Relaxed structures from a DFT study of interstitial H near the interface of HfO2 on GaN(0001)

They can include metastable forms and reference structures, such as a clean host or a free molecule. Learned potentials proposed many of the starting structures, and made any amorphous part.

A periodic cell (Ga75H5Hf36N75O73, charge +1), relaxed in r2SCAN:
264
Lattice="11.4785 0 0 -0.4415 11.47 0 0.3635 -0.1144 23.3649" pbc="T T T"
N 6.722 0.479 0.072
N 8.932 2.676 0.099
N 5.753 3.486 0.067
N 10.246 7.934 0.104
N 0.974 10.338 0.13
N 0.601 1.72 0.151
N 2.562 4.077 0.157
N 10.937 4.795 0.173
N 4.85 6.485 0.156
N 6.993 8.696 0.191
N 4.152 9.438 0.194
N 3.654 1.07 0.333
N 7.987 5.704 0.274
N 1.81 7.213 0.254
N 9.334 11.01 0.303
Ga 4.359 4.667 0.742
Ga 8.808 9.149 0.704
Ga 8.479 0.921 0.794
Ga 5.388 1.715 0.832
Ga 10.706 2.997 0.838
Ga 7.526 3.86 0.792
Ga 1.22 5.345 0.767
Ga 9.802 6.177 0.846
Ga 0.436 8.593 0.845
Ga 5.832 10.143 0.835
Ga 2.788 10.686 0.767
Ga 2.262 2.299 0.939
Ga 3.576 7.736 0.937
Ga 0.101 0.046 0.971
Ga 6.622 6.925 0.96
N 4.436 4.648 2.734
N 1.344 5.412 2.739
N 8.872 9.205 2.712
N 8.462 0.827 2.75
N 5.373 1.607 2.772
N 10.671 3.072 2.8
N 7.563 3.878 2.759
N 9.759 6.171 2.795
N 3.564 7.698 2.845
N 0.48 8.481 2.78
N 5.814 10.038 2.788
N 2.72 10.74 2.756
N 0.058 0.03 2.867
N 2.264 2.329 2.854
N 6.654 6.922 2.857
Ga 6.702 0.337 3.419
Ga 3.612 1.048 3.413
Ga 8.893 2.599 3.417
Ga 5.784 3.396 3.397
Ga 2.682 4.144 3.404
Ga 11.077 4.876 3.415
Ga 8.005 5.647 3.444
Ga 4.879 6.403 3.446
Ga 1.782 7.178 3.425
Ga 10.187 7.959 3.42
Ga 7.122 8.733 3.415
Ga 4.049 9.495 3.423
Ga 9.303 10.977 3.41
Ga 0.495 1.821 3.481
Ga 0.972 10.235 3.451
N 5.798 3.355 5.349
N 6.698 0.285 5.362
N 3.601 1.038 5.359
N 0.492 1.809 5.413
N 8.895 2.574 5.376
N 2.696 4.118 5.363
N 11.087 4.868 5.378
N 8.004 5.639 5.39
N 4.905 6.404 5.386
N 1.805 7.161 5.378
N 10.202 7.933 5.376
N 7.126 8.696 5.369
N 4.041 9.456 5.372
N 0.947 10.214 5.394
N 9.323 10.971 5.364
Ga 11.527 0.016 6.011
Ga 8.459 0.782 6.011
Ga 5.371 1.556 5.972
Ga 2.274 2.318 5.984
Ga 10.654 3.091 6.04
Ga 7.567 3.847 6
Ga 4.469 4.618 5.993
Ga 1.369 5.378 6.021
Ga 9.772 6.147 6.025
Ga 6.673 6.918 6.018
Ga 3.576 7.675 6.011
Ga 0.484 8.43 6.027
Ga 8.881 9.198 6.036
Ga 5.806 9.967 6.005
Ga 2.719 10.724 6.008
N 5.385 1.519 7.909
N 2.279 2.294 7.929
N 4.486 4.598 7.934
N 2.715 10.699 7.95
N 11.532 0.009 7.96
N 8.467 0.748 7.964
N 10.669 3.074 8.013
N 7.583 3.824 7.95
N 1.377 5.357 7.985
N 9.773 6.128 7.986
N 6.673 6.901 7.977
N 3.575 7.65 7.97
N 0.48 8.405 7.983
N 8.886 9.182 7.991
N 5.803 9.934 7.952
Ga 3.62 1.023 8.532
Ga 5.803 3.3 8.531
Ga 2.729 4.072 8.549
Ga 6.692 0.238 8.581
Ga 0.532 1.774 8.598
Ga 8.889 2.527 8.583
Ga 11.092 4.872 8.648
Ga 7.997 5.618 8.589
Ga 4.903 6.377 8.603
Ga 1.816 7.143 8.615
Ga 7.122 8.684 8.648
Ga 4.045 9.431 8.598
Ga 0.937 10.202 8.565
Ga 9.349 10.951 8.644
Ga 10.19 7.907 8.656
N 6.704 0.201 10.525
N 3.65 1.005 10.453
N 5.812 3.264 10.454
N 2.77 4.038 10.484
N 7.977 5.591 10.537
N 0.935 10.191 10.498
N 0.567 1.764 10.579
N 8.893 2.486 10.557
N 4.88 6.359 10.572
N 1.798 7.117 10.6
N 10.181 7.887 10.618
N 7.115 8.679 10.604
N 4.034 9.417 10.553
N 9.376 10.935 10.608
N 11.105 4.863 10.662
Ga 7.546 3.786 11.046
Ga 5.404 1.498 11.138
Ga 2.38 2.265 11.114
Ga 10.674 3.033 11.068
Ga 4.529 4.533 11.132
Ga 1.475 5.276 11.139
Ga 0.467 8.444 11.129
Ga 2.707 10.716 11.062
Ga 11.579 -0.032 11.243
Ga 8.441 0.669 11.164
Ga 6.669 6.892 11.156
Ga 3.566 7.659 11.194
Ga 9.698 6.123 11.3
Ga 5.771 9.944 11.275
Ga 8.875 9.165 11.359
O 5.415 1.254 12.938
O 10.6 2.778 12.922
O 7.504 3.637 12.911
O 2.102 5.237 12.944
H 8.844 9.261 12.912
O 2.514 10.975 12.854
O 2.538 2.32 13
O 4.826 4.201 12.956
O 6.41 6.847 13.002
O 0.634 8.587 13.007
O 0.346 0.015 13.121
O 8.32 0.575 13.094
O 9.227 6.223 13.072
O 3.393 7.84 13.087
O 5.653 9.903 13.139
Hf 0.702 1.871 13.925
Hf 8.817 2.436 13.879
Hf 1.543 6.995 13.889
Hf 3.981 0.75 14.112
Hf 6.468 5.057 14.107
Hf 5.132 7.976 14.188
Hf 3.368 4.285 14.349
Hf 1.252 10.139 14.332
O 4.725 5.991 14.647
Hf 6.924 10.995 14.61
O 11.438 5.932 14.655
O 8.902 4.081 15.031
Hf 9.432 6.155 15.003
O 6.816 8.935 14.972
O 1.469 3.372 15.076
O 3.121 10.38 15.147
O 1.915 0.776 15.154
O 10.474 1.78 15.335
O 4.035 2.436 15.395
O 2.422 5.86 15.423
O 5.623 0.304 15.535
O 7.786 1.677 15.537
O 1.465 8.23 15.49
O 7.436 6.315 15.627
O 6.015 4.045 15.801
O -0.113 10.138 15.803
O 8.557 10.636 15.882
O 4.287 8.289 16.146
O 9.717 7.885 16.248
Hf 0.694 4.845 16.27
Hf 10.69 0.127 16.663
Hf 6.064 2.143 16.687
Hf 7.808 8.695 16.666
O 9.985 5.215 16.812
Hf 4.234 10.299 16.832
Hf 2.541 2.004 16.883
Hf 9.348 3.078 16.872
Hf 2.983 7.018 17.016
O 6.263 10.059 17.142
O 2.47 4.106 17.194
Hf 0.029 8.531 17.169
Hf 6.628 5.406 17.444
O 4.573 5.749 17.352
O 11.342 3.529 17.543
O 0.77 6.476 17.474
O 0.869 1.175 17.594
O 7.533 3.395 17.597
O 3.53 0.345 17.692
O 2.076 8.769 17.927
O 9.791 1.396 18.015
O 6.813 7.441 17.969
O 4.352 2.592 18.123
O 10.682 10.163 18.172
O 6.16 0.832 18.339
O 8.41 5.791 18.75
O 8.253 9.455 18.65
Hf 3.755 4.427 18.753
Hf 10.38 5.62 18.778
O 4.434 9.845 18.875
O 2.976 6.461 19.142
O 10.618 7.625 19.098
Hf 6.454 10.474 19.141
Hf 11.528 2.296 19.192
O 5.812 4.678 19.221
O 1.932 3.155 19.464
Hf 4.382 0.915 19.627
O 10.083 3.769 19.61
Hf 7.898 7.504 19.778
Hf 2.841 8.965 19.763
Hf 9.71 10.407 19.918
O 11.438 0.544 20.282
O 8.421 0.083 20.389
O 6.478 8.868 20.448
O 2.418 10.751 20.385
O 5.56 2.353 20.721
O 5.793 -0.078 20.756
O 3.867 4.523 20.923
O 1.449 7.891 20.932
O 9.937 5.946 21.023
O 9.103 8.68 20.971
Hf 6.142 4.27 21.138
Hf 2.815 6.278 21.126
O 4.02 7.954 21.108
O 2.881 1.521 21.189
O 7.936 3.341 21.227
O 1.224 5.205 21.188
O 6.808 6.386 21.18
O 11.238 9.823 21.2
O 11.522 2.804 21.321
Hf 10.911 7.771 21.286
Hf 7.156 1.241 21.454
Hf 1.433 -0.037 21.599
Hf 1.976 3.321 21.57
Hf 9.941 3.967 21.657
Hf 5.768 8.038 22.089
H 8.238 5.815 22.646
H 3.957 1.065 22.681
H 2.002 7.553 22.711
H 9.77 10.917 22.653

A periodic cell (Ga75H5Hf36N75O73, charge -1), relaxed in r2SCAN:
264
Lattice="11.4785 0 0 -0.4415 11.47 0 0.3635 -0.1144 23.3649" pbc="T T T"
N 6.713 0.426 0.089
N 8.955 2.604 0.089
N 5.77 3.369 0.102
N 2.56 3.964 0.135
N 1.869 7.045 0.145
N 10.239 7.889 0.096
N 1.001 10.249 0.107
N 0.557 1.58 0.181
N 10.978 4.72 0.162
N 4.914 6.39 0.153
N 6.992 8.643 0.201
N 4.168 9.353 0.237
N 8.013 5.638 0.272
N 9.322 10.929 0.329
N 3.671 0.97 0.407
Ga 4.37 4.58 0.715
Ga 0.554 8.412 0.693
Ga 8.812 9.076 0.705
Ga 8.479 0.849 0.779
Ga 10.739 2.915 0.822
Ga 7.541 3.791 0.777
Ga 1.265 5.288 0.778
Ga 9.843 6.12 0.81
Ga 5.846 10.081 0.844
Ga 2.797 10.588 0.781
Ga 5.394 1.627 0.891
Ga 2.233 2.192 0.902
Ga 6.637 6.871 0.943
Ga 3.557 7.598 0.894
Ga -0.343 11.379 0.983
N 4.444 4.576 2.728
N 0.514 8.394 2.711
N 8.881 9.139 2.725
N 8.469 0.765 2.754
N 5.382 1.541 2.825
N 2.265 2.255 2.842
N 10.679 3.003 2.797
N 7.577 3.818 2.758
N 1.36 5.323 2.758
N 9.78 6.105 2.778
N 3.584 7.624 2.832
N 5.829 9.979 2.808
N 2.727 10.665 2.776
N 6.673 6.86 2.856
N -0.374 11.412 2.885
Ga 6.716 0.274 3.436
Ga 3.608 0.979 3.413
Ga 8.903 2.538 3.409
Ga 5.797 3.34 3.397
Ga 2.695 4.062 3.398
Ga 11.088 4.806 3.403
Ga 8.026 5.592 3.427
Ga 4.894 6.337 3.428
Ga 1.8 7.107 3.397
Ga 10.224 7.898 3.377
Ga 7.135 8.668 3.414
Ga 4.061 9.418 3.409
Ga 0.979 10.136 3.43
Ga 9.307 10.912 3.41
Ga 0.502 1.746 3.467
N 6.706 0.241 5.381
N 3.603 0.991 5.368
N 0.496 1.76 5.41
N 8.901 2.528 5.379
N 5.808 3.313 5.357
N 2.705 4.066 5.365
N 11.093 4.819 5.377
N 8.016 5.594 5.385
N 4.914 6.356 5.381
N 1.814 7.113 5.369
N 10.216 7.888 5.358
N 7.134 8.65 5.377
N 4.05 9.407 5.372
N 0.952 10.159 5.389
N 9.325 10.928 5.371
Ga 8.466 0.74 6.021
Ga 5.375 1.514 5.973
Ga 2.275 2.271 5.984
Ga 10.66 3.045 6.036
Ga 7.578 3.807 5.999
Ga 4.475 4.575 5.991
Ga 1.377 5.333 6.01
Ga 9.783 6.107 6.012
Ga 6.682 6.872 6.011
Ga 3.583 7.629 6
Ga 0.493 8.381 6.021
Ga 8.894 9.151 6.028
Ga 5.811 9.922 6.007
Ga 2.722 10.675 6.001
Ga 11.093 11.436 6.005
N 5.385 1.496 7.916
N 2.276 2.272 7.931
N 4.487 4.574 7.936
N 2.715 10.677 7.95
N 11.533 -0.016 7.961
N 8.469 0.725 7.976
N 10.669 3.048 8.014
N 7.588 3.8 7.952
N 1.379 5.333 7.981
N 9.777 6.104 7.981
N 6.678 6.876 7.976
N 3.578 7.628 7.966
N 0.484 8.383 7.983
N 8.894 9.159 7.991
N 5.804 9.914 7.958
Ga 3.616 1.003 8.536
Ga 5.808 3.279 8.534
Ga 6.693 0.218 8.594
Ga 0.531 1.752 8.605
Ga 8.891 2.504 8.596
Ga 2.728 4.049 8.551
Ga 11.094 4.847 8.648
Ga 8.004 5.595 8.591
Ga 4.905 6.357 8.598
Ga 1.818 7.121 8.613
Ga 7.126 8.666 8.644
Ga 4.044 9.411 8.6
Ga 0.937 10.183 8.572
Ga 10.194 7.881 8.656
Ga 9.351 10.931 8.657
N 6.699 0.205 10.541
N 3.636 1.012 10.456
N 5.815 3.263 10.458
N 2.764 4.037 10.487
N 7.979 5.585 10.542
N 0.929 10.196 10.506
N 0.562 1.764 10.58
N 8.89 2.48 10.568
N 4.879 6.359 10.563
N 1.796 7.118 10.595
N 10.182 7.878 10.617
N 7.115 8.684 10.597
N 4.03 9.42 10.555
N 9.372 10.937 10.624
N 11.102 4.856 10.662
Ga 5.389 1.5 11.146
Ga 2.366 2.268 11.139
Ga 10.67 3.027 11.09
Ga 7.547 3.782 11.069
Ga 4.526 4.533 11.127
Ga 1.468 5.278 11.144
Ga 6.669 6.896 11.144
Ga 0.465 8.448 11.133
Ga 2.704 10.721 11.082
Ga 8.435 0.67 11.203
Ga 3.564 7.659 11.197
Ga 11.577 -0.021 11.275
Ga 9.698 6.118 11.318
Ga 5.768 9.947 11.287
Ga 8.876 9.159 11.363
O 5.344 1.317 12.942
O 10.59 2.796 12.94
O 7.518 3.669 12.936
O 4.818 4.24 12.946
O 2.071 5.264 12.946
H 8.861 9.238 12.911
O 2.489 11.045 12.856
O 2.498 2.398 13.028
O 6.43 6.907 12.982
O 0.624 8.625 13.003
O 0.322 0.08 13.143
O 8.292 0.611 13.131
O 9.246 6.22 13.091
O 3.394 7.869 13.074
O 5.631 9.934 13.143
Hf 8.817 2.468 13.936
Hf 1.536 7.039 13.897
Hf 0.69 1.935 14.012
Hf 6.463 5.118 14.092
Hf 3.919 0.847 14.153
Hf 5.157 8.057 14.168
Hf 3.36 4.351 14.346
Hf 1.243 10.197 14.347
O 4.722 6.05 14.609
O 11.446 5.992 14.699
Hf 6.912 11.077 14.706
Hf 9.437 6.19 15.037
O 6.865 8.993 14.959
O 8.963 4.104 15.081
O 3.111 10.456 15.132
O 1.888 0.807 15.157
O 1.47 3.424 15.208
O 10.472 1.827 15.382
O 3.976 2.558 15.441
O 2.431 5.896 15.43
O 5.574 0.434 15.522
O 1.508 8.291 15.457
O 7.792 1.712 15.581
O 7.44 6.335 15.593
O 6.036 4.104 15.765
O -0.106 10.156 15.842
O 8.598 10.706 15.872
O 4.35 8.403 16.085
O 9.718 7.949 16.246
Hf 0.698 4.957 16.365
Hf 10.728 0.165 16.699
Hf 5.98 2.249 16.723
Hf 7.847 8.813 16.663
Hf 4.226 10.412 16.813
Hf 9.339 3.109 16.937
O 9.995 5.283 16.869
Hf 2.537 2.209 17.04
Hf 3.007 7.173 16.967
O 6.295 10.245 17.058
Hf 0.036 8.587 17.224
O 4.585 5.824 17.29
O 2.381 4.297 17.41
Hf 6.6 5.468 17.432
O 0.845 1.21 17.549
O 0.829 6.642 17.466
O 3.602 0.529 17.645
O 7.515 3.471 17.606
O 11.347 3.613 17.656
O 2.121 8.982 17.812
O 6.854 7.522 17.906
O 9.809 1.412 18.062
O 4.441 2.882 18.09
O 10.657 10.197 18.244
O 6.13 0.956 18.356
O 8.197 9.579 18.667
O 8.349 5.798 18.816
O 4.5 9.868 18.785
Hf 3.702 4.789 18.882
Hf 10.294 5.563 18.888
O 3.173 6.856 19.037
O 10.483 7.587 19.102
Hf 6.4 10.617 19.144
Hf 11.572 2.256 19.213
O 2.269 2.467 19.305
O 5.799 4.898 19.261
Hf 4.275 1.202 19.596
O 10.014 3.637 19.657
Hf 7.859 7.602 19.744
Hf 2.937 8.998 19.673
Hf 9.636 10.475 19.984
O 1.754 4.956 20.18
O 2.358 10.803 20.293
O 8.345 0.171 20.445
O 11.363 0.613 20.396
O 6.399 8.938 20.444
O 1.338 8.065 20.6
O 5.689 0.073 20.723
O 5.508 2.524 20.69
O 9.962 5.849 21.04
O 9.041 8.714 20.975
O 3.974 4.731 21.082
Hf 6.112 4.443 21.154
O 6.856 6.479 21.189
O 3.906 7.955 21.201
O 0.297 3.015 21.259
O 7.9 3.399 21.288
Hf 2.406 6.52 21.307
Hf 10.908 7.789 21.264
O 11.154 9.866 21.269
O 2.98 1.491 21.428
Hf 2.269 3.345 21.44
Hf 7.05 1.349 21.494
Hf 1.451 -0.068 21.62
Hf 9.956 3.902 21.677
H 0.609 6.347 21.869
Hf 5.715 8.03 22.067
H 8.273 5.759 22.645
H 9.803 10.819 22.684
H 3.99 0.956 22.753

A periodic cell (Ga75H5Hf36N75O73, charge -1), relaxed in r2SCAN:
264
Lattice="11.4785 0 0 -0.4415 11.47 0 0.3635 -0.1144 23.3649" pbc="T T T"
N 6.721 0.408 0.085
N 8.952 2.599 0.072
N 5.782 3.346 0.101
N 2.578 3.97 0.149
N 11.006 4.724 0.13
N 1.881 7.028 0.086
N 10.274 7.872 0.085
N 1.006 10.264 0.089
N 0.567 1.588 0.17
N 4.93 6.349 0.216
N 7.002 8.611 0.186
N 8.035 5.626 0.272
N 4.187 9.312 0.278
N 9.335 10.919 0.32
N 3.677 0.961 0.383
Ga 0.596 8.42 0.663
Ga 8.811 9.061 0.694
Ga 8.482 0.839 0.771
Ga 10.732 2.922 0.799
Ga 7.55 3.785 0.774
Ga 4.39 4.547 0.753
Ga 1.288 5.296 0.773
Ga 9.856 6.104 0.807
Ga 5.867 10.041 0.821
Ga 2.815 10.571 0.753
Ga 5.405 1.599 0.889
Ga 2.255 2.19 0.896
Ga 6.655 6.87 0.947
Ga 3.567 7.581 0.915
Ga -0.331 11.372 0.983
N 8.48 0.756 2.749
N 0.531 8.385 2.691
N 8.895 9.128 2.714
N 5.389 1.526 2.823
N 2.274 2.246 2.836
N 10.687 2.998 2.78
N 7.586 3.807 2.759
N 4.455 4.555 2.75
N 1.37 5.318 2.757
N 9.793 6.094 2.772
N 3.587 7.605 2.846
N 5.846 9.964 2.804
N 2.739 10.656 2.762
N 6.687 6.848 2.867
N -0.364 11.407 2.88
Ga 6.726 0.257 3.428
Ga 3.616 0.966 3.409
Ga 8.913 2.528 3.404
Ga 5.811 3.321 3.404
Ga 2.7 4.052 3.403
Ga 11.099 4.797 3.4
Ga 8.036 5.581 3.426
Ga 4.908 6.323 3.431
Ga 1.805 7.099 3.406
Ga 10.24 7.89 3.365
Ga 7.146 8.657 3.413
Ga 4.075 9.409 3.396
Ga 0.994 10.128 3.418
Ga 9.316 10.902 3.402
Ga 0.509 1.742 3.459
N 6.713 0.231 5.378
N 3.609 0.982 5.366
N 0.504 1.754 5.404
N 8.91 2.519 5.376
N 5.815 3.301 5.363
N 2.711 4.057 5.37
N 11.101 4.81 5.374
N 8.026 5.584 5.387
N 4.921 6.345 5.386
N 1.819 7.105 5.375
N 10.226 7.879 5.35
N 7.144 8.641 5.378
N 4.057 9.398 5.367
N 0.96 10.15 5.381
N 9.334 10.918 5.365
Ga 8.473 0.73 6.014
Ga 5.381 1.502 5.973
Ga 2.283 2.261 5.986
Ga 10.667 3.037 6.032
Ga 7.585 3.797 6
Ga 4.482 4.564 5.995
Ga 1.383 5.324 6.013
Ga 9.791 6.099 6.01
Ga 6.69 6.862 6.009
Ga 3.591 7.621 5.999
Ga 0.5 8.374 6.021
Ga 8.903 9.141 6.022
Ga 5.818 9.912 6.003
Ga 2.731 10.665 5.997
Ga 11.101 11.428 5.996
N 5.388 1.487 7.917
N 2.283 2.263 7.935
N 4.491 4.564 7.943
N 2.72 10.669 7.949
N 11.54 -0.023 7.954
N 8.473 0.717 7.972
N 10.675 3.043 8.01
N 7.589 3.792 7.956
N 1.384 5.326 7.985
N 9.782 6.097 7.981
N 6.681 6.867 7.976
N 3.583 7.619 7.969
N 0.489 8.376 7.984
N 8.899 9.149 7.986
N 5.808 9.905 7.958
Ga 3.622 0.993 8.543
Ga 5.809 3.268 8.541
Ga 6.696 0.211 8.59
Ga 0.535 1.745 8.6
Ga 8.897 2.498 8.587
Ga 2.731 4.042 8.558
Ga 11.099 4.842 8.649
Ga 8.007 5.589 8.59
Ga 4.909 6.348 8.602
Ga 1.823 7.114 8.616
Ga 7.131 8.655 8.64
Ga 4.047 9.403 8.6
Ga 0.944 10.177 8.57
Ga 9.357 10.922 8.646
Ga 10.199 7.875 8.655
N 6.7 0.199 10.538
N 3.643 1.002 10.467
N 5.812 3.249 10.469
N 2.763 4.031 10.497
N 7.98 5.582 10.542
N 0.933 10.193 10.506
N 0.562 1.76 10.575
N 8.894 2.478 10.557
N 4.879 6.35 10.572
N 1.799 7.112 10.602
N 10.184 7.875 10.617
N 7.118 8.673 10.595
N 4.029 9.412 10.557
N 9.377 10.929 10.613
N 11.106 4.855 10.666
Ga 2.368 2.259 11.137
Ga 10.671 3.025 11.084
Ga 7.548 3.777 11.058
Ga 4.526 4.523 11.14
Ga 0.467 8.445 11.132
Ga 2.705 10.713 11.095
Ga 8.442 0.667 11.178
Ga 5.394 1.486 11.171
Ga 1.472 5.274 11.161
Ga 6.668 6.889 11.158
Ga 3.567 7.652 11.203
Ga 11.577 -0.025 11.266
Ga 9.699 6.115 11.315
Ga 5.771 9.936 11.274
Ga 8.877 9.155 11.358
O 10.586 2.809 12.935
O 7.509 3.667 12.922
H 8.85 9.246 12.908
O 2.486 11.027 12.873
O 5.36 1.269 12.974
O 2.496 2.374 13.025
O 4.806 4.22 12.963
O 2.08 5.271 12.969
O 6.406 6.896 12.996
O 0.62 8.631 13.001
O 0.314 0.09 13.135
O 8.302 0.615 13.096
O 9.232 6.234 13.086
O 3.386 7.876 13.086
O 5.64 9.922 13.129
Hf 8.807 2.469 13.927
Hf 1.535 7.055 13.908
Hf 0.688 1.945 13.994
Hf 6.465 5.094 14.101
Hf 3.901 0.832 14.178
Hf 5.13 8.032 14.201
Hf 3.372 4.363 14.38
Hf 1.209 10.203 14.354
O 4.712 6.039 14.622
Hf 6.86 11.089 14.622
O 11.433 5.993 14.678
Hf 9.422 6.2 15.028
O 6.784 9.014 15.002
O 8.91 4.116 15.07
O 1.858 0.816 15.165
O 1.48 3.435 15.19
O 3.065 10.456 15.174
O 10.441 1.858 15.372
O 5.555 0.387 15.546
O 7.726 1.706 15.515
O 3.959 2.537 15.464
O 2.422 5.945 15.456
O 1.419 8.296 15.481
O 7.422 6.324 15.579
O 6.004 4.095 15.772
O 11.292 10.175 15.802
O 8.511 10.737 15.867
O 4.265 8.382 16.126
O 9.668 7.95 16.23
Hf 0.693 4.961 16.33
Hf 10.671 0.186 16.682
Hf 5.991 2.217 16.713
Hf 7.804 8.859 16.689
O 10.009 5.262 16.847
Hf 9.355 3.16 16.933
Hf 4.178 10.405 16.87
Hf 2.477 2.197 17.058
Hf 2.976 7.152 17.058
Hf -0.031 8.607 17.193
O 6.207 10.161 17.168
O 4.631 5.858 17.308
O 2.407 4.36 17.378
Hf 6.662 5.477 17.428
O 0.808 1.17 17.548
O 0.716 6.6 17.544
O 7.512 3.461 17.591
O 11.403 3.578 17.584
O 3.538 0.541 17.679
O 6.892 7.503 17.915
O 2.006 8.919 17.856
O 9.767 1.448 18.042
O 4.428 2.848 18.1
O 10.609 10.221 18.202
O 6.08 0.916 18.346
O 8.171 9.607 18.681
Hf 3.809 4.695 18.793
O 8.433 5.815 18.78
Hf 10.406 5.66 18.859
O 4.361 9.865 18.854
O 3.15 6.762 19.136
O 10.383 7.691 19.101
Hf 11.515 2.27 19.193
Hf 6.33 10.566 19.202
O 2.124 2.631 19.288
O 5.855 4.904 19.264
O 10.037 3.737 19.588
Hf 4.274 1.201 19.651
Hf 7.936 7.585 19.741
Hf 2.716 9.111 19.752
Hf 9.61 10.498 19.963
O 2.262 10.946 20.25
O 8.311 0.18 20.44
O 11.319 0.611 20.355
O 6.382 8.841 20.394
O 5.554 2.537 20.681
O 1.43 5.161 20.696
O 5.663 0.086 20.759
O 1.315 7.881 20.762
O 3.842 4.51 20.907
O 10.106 5.914 21.038
O 9.044 8.782 21.017
Hf 6.082 4.518 21.175
H 4.803 6.405 21.194
O 7.09 6.441 21.235
O 11.198 9.896 21.211
O 11.636 2.899 21.259
O 7.896 3.47 21.283
Hf 2.795 6.502 21.275
Hf 10.86 7.857 21.298
O 3.783 8.377 21.266
O 2.943 1.564 21.405
Hf 7.057 1.391 21.502
Hf 2.111 3.407 21.503
Hf 1.387 0.049 21.637
Hf 9.937 3.947 21.636
Hf 5.636 7.932 21.982
H 3.999 0.964 22.731
H 8.246 5.769 22.652
H 9.8 10.809 22.673
